Computed values

compound, case, functional, remark, result
Si(110) with adsorbed H covering the rest of the surface, "band of the Si-H stretch of SiH bonded to Ge and two Si (one mode per cell) at the reacting site after the step SiH2Cl2(g) → SiHCl2* + H* (at two bonded surface atoms (bare Ge and bare Ge)), 1.3 nm² supercell", r2SCAN+rVV10, not checked against measurements; the product may have lower forms, I_IR per cell (E ⊥ surface) 3.4 km/mol
α-cristobalite SiO2(101) with 4.9 single silanols per nm², "band of the torsion of OH bonded to Si (mixed with the bend of OH bonded to Hf; the lower in wavenumber of 2 such; one mode per cell) at the reacting site after the step Hf-O-H* + InMe3 → Hf-O-InMe2* + CH4 (earlier: HfCl4 binds at O-H and loses Cl as HCl, then H2O replaces the grafted group's Cl with OH, releasing HCl (three times)), 1.6 nm² cell", r2SCAN+rVV10, not checked against measurements; the product may have lower forms, I_IR per cell (E ⊥ surface) 15 km/mol
amorphous InGaZnO4 with a surface OH density of 6.9 nm⁻², "band of the Hf-Cl stretch of Cl bonded to Hf (the lower in wavenumber of 2 such; one mode per cell) at the reacting site before the step O-H* + O-HfCl3* → (O)2HfCl2* + HCl (earlier: HfCl4 binds at O-H and loses Cl as HCl), 1.2 nm² supercell", DFT-PBEsol, "not checked against measurements; one small patch, and a learned potential made the glass; less sure, as it couples to atoms that were held; rough, from few k-points", per-cell infrared absorption intensity summed over x and y in the surface plane 150 km/mol
"Ru(0001), with a quarter layer of O in hcp hollows (2×2)", "band of the symmetric N-C stretch of CH3 bonded to N (4 modes per cell) at the reacting site after the step Hf(NMe2)4 → Hf(NMe2)3* + NMe2*, 1.0 nm² supercell", DFT-PBEsol, not checked against measurements; the product may have lower forms, I_IR per cell (E ⊥ surface) 43 km/mol
bare monoclinic HfO2(-111), "band of the antisymmetric Hf-O stretch of O bonded to four Hf (mixed with the antisymmetric Hf-O stretch of O bonded to three Hf; one mode per cell) at the reacting site after the step HfCl4 → HfCl3* + Cl*, 1.3 nm² cell", DFT-PBEsol, "not checked against measurements; the product may have lower forms; less sure, as it couples to atoms that were held", I_IR per cell (E ⊥ surface) 0.6 km/mol